Computed values

[LAK on r²SCAN geometries] In-Zn-O in the amorphous phase (In:Zn at. ratio 2:1), Zn atom (bonded to 4 O at 1.93 to 2.08 Å), defect-free, quenched sample 6 (remark: such values missed their lab check; a learned potential made the glass): nuclear quadrupole coupling constant C_Q of ⁶⁷Zn = -22.4 MHz
[LAK on r²SCAN geometries] amorphous phase of In-Ga-Zn-O with 1:3:6 cation stoichiometry, Zn atom (bonded to 4 O; 3.64 Å from the defect) at an O vacancy (charge +2; the missing O was bonded to 1 Ga and 3 Zn; nearest metals Zn at 1.7 Å, Ga at 2.3 Å, Ga at 2.6 Å, Zn at 2.8 Å and Zn at 2.8 Å) (remark: such values missed their lab check; a learned potential made the glass; includes a lasting rearrangement of the glass; the sign means little, as η is near 1): nuclear quadrupole coupling constant C_Q of ⁶⁷Zn = 30.8 MHz
[r2SCAN] In-Zn-O in the amorphous phase (In:Zn at. ratio 1:2), Zn atom (neighbours O at 1.92, 1.99 and 2.00 Å; H at 1.75 Å; nearest metal Zn at 3.02 Å; 1.75 Å from the defect) at an O vacancy holding two H (charge 0; as two H on metals; the missing O was bonded to 1 In and 3 Zn; nearest metals Zn at 1.9 Å, Zn at 2.0 Å, In at 2.1 Å, Zn at 2.7 Å and Zn at 2.9 Å) (remark: such values missed their lab check; a learned potential made the glass): nuclear quadrupole coupling constant C_Q of ⁶⁷Zn = 18.6 MHz, electric-field-gradient (EFG) asymmetry η = 0.57
[HSE06 on r²SCAN geometries] amorphous In-Zn oxide (In:Zn = 1:5), Zn atom (bonded to 4 O; 2.91 Å from the defect) at an O vacancy holding two H (charge 0; as two H on metals; the missing O was bonded to 2 In and 2 Zn; nearest metals Zn at 2.1 Å, Zn at 2.1 Å, In at 2.2 Å, In at 2.8 Å and Zn at 3.2 Å) (remark: such values missed their lab check; a learned potential made the glass): nuclear quadrupole coupling constant C_Q of ⁶⁷Zn = 15.3 MHz